Sn4PtS2Se8 (P3m1), neutral Sn-on-S antisite (next to 3 Pt), 45-atom cell, from the pure elements; HSE06 (remark: doubtful: it includes the strain energy of another functional's geometry); defect formation enthalpy ΔH<sub>f</sub>: 0.6 eV
ordered Ta<sub>0.0625</sub>Nb<sub>0.9375</sub> (Cmmm, no. 65), neutral Ta<sub>Nb</sub> defect (site 2 of 7), supercell size: 32 atoms, chemical potential limit: Nb-rich; vdW-DF3-opt2 (remark: doubtful: it includes the strain energy of another functional's geometry); defect formation enthalpy ΔH<sub>f</sub>: 0.1 eV